Calculated properties

## NiAl, (001) film, about 10 Å thick (on the ordered crystal's own axes), with Sn for the outermost Al
PBE results
density of states within about 0.2 eV of the Fermi level: 0.544 states/eV per atom

## InGa3Al2N6 [P3m1], neutral Ga vacancy (site 3 of 3), 36-atom supercell, referenced to the pure elements
LDA results
remark: doubtful: it includes the strain energy of another functional's geometry
formation energy: 7.93 eV

## MgZnGeO4 [I212121], neutral Ge vacancy, 28-atom supercell, referenced to the pure elements
PBE results
formation energy: 10.97 eV

## bismuth antimonate [Cmmm], (010) surface, d_slab = 3.7 Å
PBE+D4 results
electron affinity: 5.64 eV

## Ti2HfCN2 [P-3m1], Hf-site Bi, substituted fraction x = 1/4
PBE results
density of states within about 0.4 eV of the Fermi level: 0.292 states/eV per atom

## Lu2AlGaO6 [R3]
r²SCAN results
remark: doubtful: it includes the strain energy of another functional's geometry
energy of mixing from LuAlO3 and LuGaO3 in the R3c structure: 8.049 meV/atom

## GaAlS3 [C2/m], (001) surface, d_slab = 13.8 Å
PBE results
ionization energy: 6.49 eV

## ordered WSe1.5Te0.5 [C2/m], two-dimensional (2D) nanosheet, 1 monolayer
rev-vdW-DF2 results
remark: doubtful
electron effective mass: 0.50 electron masses